Simulation summary

With r2SCAN, we obtain for ZrHf2N (100) (space group Cmmm) (ZrHf2N-terminated, with ZrHf2N beneath) a work function of 4.09 eV. Calculations on Al2SrGe2 (10-11) (space group P-3m1) (Al-terminated, with Ge beneath) with r2SCAN yield a work function of 3.38 eV. Calculations on FeV3 (100) (space group Pm-3n) (V-terminated, with V2Fe beneath) with r2SCAN yield a work function of 3.65 eV. Calculations on Zn6PtIrBa2 (111) (space group Fm-3m) (Pt-terminated, with BaZn3 beneath) with r2SCAN yield a work function of 3.35 eV. With r2SCAN, we obtain for Cu2YSi2 (101) (space group I4/mmm) (terminated by a half layer of Y, with Cu beneath) a work function of 3.15 eV. Calculations on cubic Laves phase Rh2Y (111) (terminated by a half layer of Y, with Rh beneath) with r2SCAN yield a work function of 3.56 eV. Calculations on ScCu2O4 (110) (space group I41/a) (O-terminated, with 2 Cu beneath) with r2SCAN yield a work function of 5.77 eV. With r2SCAN, we obtain for the (110) facet of zircon-type terbium chromate(V) (terminated by 2 O, with TbCr, pattern: 1 of 2 that end so beneath) a work function of 4.98 eV. Calculations on the (100) surface of CaWB3 (space group P21/m) (ending in half a plane of B over B) with r2SCAN yield a work function of 3.40 eV. With r2SCAN, we obtain for the (010) surface of Cr2AlB2 (space group Cmmm) (ending in Al over Cr) a work function of 3.59 eV. Calculations on AuPdLaCa (100) (space group Amm2) (terminated by a half layer of CaPd, with LaAu beneath) with r2SCAN yield a work function of 2.87 eV. Calculations on Pd2SrGe2 (001) (space group I4/mmm) (Sr-terminated, with Ge beneath) with r2SCAN yield a work function of 2.38 eV. Calculations on the (10-1) surface of La8CoRuRh2 (space group P2/m) (ending in 2 La over 2 La and CoRuRh2) with r2SCAN yield a work function of 2.60 eV. Calculations on Ag5Ba (10-10) (space group P6/mmm) (Ag-terminated, with 2 Ag beneath) with r2SCAN yield a work function of 4.13 eV. With r2SCAN, we obtain for the (011) surface of Y4PdAu3 (space group Pmm2) (ending in Au over Y) a work function of 3.26 eV. Calculations on Sc4Te4Se (001) (space group C2/m) (Te-terminated, with Sc and Te beneath) with r2SCAN+rVV10 yield a work function of 4.40 eV. With r2SCAN, we obtain for the (110) surface of Cu3AsSeS3 (space group Cm) (ending in Cu over S and Cu) a work function of 4.44 eV. With r2SCAN, we obtain for the (10-11) surface of C14 Laves phase TiFe2 (space group P63/mmc) (ending in half a plane of Fe over TiFe) a work function of 3.59 eV. With r2SCAN, we obtain for the (100) surface of HoPdBi (space group F-43m) (ending in Pd over HoBi) a work function of 3.48 eV. With r2SCAN, we obtain for Nb2Si (001) (space group Pnma) (Nb-terminated, with Si beneath) a work function of 4.28 eV. Calculations on the (001) surface of RhGe (space group Pnma) (ending in Ge over Rh) with r2SCAN yield a work function of 4.57 eV. Calculations on PtRhSr (001) (space group Imma) (Sr-terminated, with 2 Rh beneath) with r2SCAN yield a work function of 2.56 eV. Calculations on Ga12FeTb4 (110) (space group Im-3m) (Tb2Ga2-terminated, with 2 Ga beneath) with r2SCAN yield a work function of 3.45 eV. With r2SCAN, we obtain for RuCo3 (10-11) (space group P-6m2) (Co-terminated, with Co and Ru beneath) a work function of 4.81 eV.